SnCdSeTe [R3m] / rev-vdW-DF2 / formation energy -0.37 eV per atom
Cu3Au3Sn2 [R-3m] / GGA-PBE / density of states within about 0.2 eV of the Fermi level 0.267 states/eV per atom
body-centered cubic titanium / GGA-PBEsol / density of states at the Fermi level 2.050 states/eV per atom / mean Fermi velocity 3.067 10⁵ m/s
Ta6CN2 [P312], +2.4% [0001] uniaxial strain, lateral dimensions fixed / LDA (remark: doubtful) / energy relative to the unstrained cell 11.76 meV/atom
SnGeTi2O8 [P3], at 6 GPa / GLLB-SC / hole mass (harmonic mean over directions) 3.388 m_e
cadmium(II) sulfide [P63mc], (10-10) in-plane biaxial strain of +1.5% / GGA-PBEsol / lattice constant c 27.32 Å / density 4.774 g/cm³ / mean distance to the nearest neighbour 2.533 Å / shortest distance from Cd to its first shell of neighbours 2.532 Å / longest distance from Cd to its first shell of neighbours 2.542 Å / strain normal to the (10-10) plane -1.671 %; vs observed: unstrained CdS (greenockite, hexagonal, P63mc): density 4.82 g/cm³
Fe4P [Pm-3m] / GGA-PBE / magnetic moment 1.96 μB per atom
Si2GeSn [P-4m2], -0.5% biaxial strain in the (110) plane / GGA-PBEsol (remark: without LO-TO splitting) / highest zone-center phonon 379 cm⁻¹
zirconium orthogermanate [I-4m2] / GGA-PBEsol / bulk modulus 184 GPa; vs observed: ZrGeO4 (I41/a): bulk modulus 238 GPa
Zr10AlIn6Sn [P-31m] / vdW-DF-cx / volume 21.8 Å³ per atom
lutetium orthotantalate [Cmmm] / r²SCAN / formation energy -3.53 eV per atom
CoMn [R-3m] / GGA-PBEsol (remark: doubtful) / density 9.402 g/cm³ / mean distance to the nearest neighbour 2.415 Å / lattice constant a 2.415 Å / lattice constant c 11.95 Å / mean distance from the Mn site to its 12 nearest neighbours 2.423 Å